First-principles data

At the DFT (r2SCAN) level, CaMg₂As₂ (P3̄m1) (elements: Ca and Mg) shows an energy of the cheapest swap of Ca and Mg of 1.77 eV.